Simulation summary

1. hexagonal Sc3Bi2Se (P63/mmc, no. 194): r²SCAN+rVV10 bulk modulus B_0 70 GPa
2. hexagonal Er2PdSi3 (P6/mmm, no. 191): r2SCAN mass density 7.70 g cm⁻³, E_compound − E_competing phases -59 meV per atom, density of states at the Fermi level 0.33 per eV per atom
3. orthorhombic La2Rh2Au(041) surface (Cmmm, no. 65): RPBE (remark: on (041), next to La and Rh) DFT-RPBE N2 dissociation barrier relative to the adsorbed molecule 2.60 eV, dissociative adsorption barrier of gas-phase N2 (RPBE) 2.48 eV, RPBE energy of the N2 dissociation transition state relative to the gas-phase molecule and clean surface 2.48 eV
4. Na3Sr3GaAs4 (P63mc): r²SCAN+rVV10 flatness of the Wulff construction 1, weighted surface energy of the Wulff shape 0.67 J/m2
5. tetragonal LaIn2Bi (P4/mmm, no. 123): r2SCAN mass density 8.36 g cm⁻³, E_compound − E_competing phases 41 meV per atom, cohesion energy 3.37 eV atom⁻¹, density of states at the Fermi level 0.49 per eV per atom
6. tetragonal AgMg2AlTe4 (I-42m, no. 121): HSE06 calculated E_g^dir 2.63 eV, calculated E_g (with SOC) 2.41 eV
7. orthorhombic Ni4InSb(010) surface (Cmcm, no. 63): PET-MAD, on structures that it relaxed and DFT didn't (remark: on (010), next to Ni) co-adsorption energy of neighbouring H2 fragments from a machine-learning interatomic potential at its own optimised geometries -0.27 eV
8. orthorhombic Sc2TiO5 (Cmc21, no. 36), start: r²SCAN: GW (G0W0 from r²SCAN) calculated E_g 5.53 eV
9. tetragonal Zr8C4O (P-4m2, no. 115): r2SCAN mean atomic volume 15.8 Å³/atom
10. orthorhombic LuMgCrS4 (Imma, no. 74): r²SCAN+rVV10 magnetic moment 0.00 μB/atom
11. olivine-type CaMnGeO4: r²SCAN+U surface oxygen vacancy formation energy 3.65 eV
12. Tb6FeBi2 (P-62m), (10-10) surface: r2SCAN E_vac − E_F 3.12 eV
13. Ta11NbN12 (R32), (10-10) surface: r2SCAN E_vac − E_F 4.70 eV
14. CuIn3P2Te2 (P-4m2): HSE06+D3 calculated E_g^dir 0.98 eV, calculated E_g (with SOC) 0.81 eV, mass density 5.62 g cm⁻³, E_compound − E_competing phases 12 meV per atom
15. R-niobium pentoxide (C2/m, no. 12): r2SCAN mass density 4.50 g cm⁻³, E_compound − E_competing phases 8 meV per atom, cohesion energy 6.75 eV atom⁻¹; vs measured: Nb2O5 (phase not stated): density 4.47 g/cm³ (given as specific gravity), cohesive energy 6.85 eV per atom (atomization enthalpy at 298 K, from measured heats, thermochemical cycle)
16. monoclinic Ba2Zn2(PO4)2(TeO3) (P21/c, no. 14): r²SCAN+U, at the ground state's structure Ce(III) 5d level depth below E_C (est.) 0.67 eV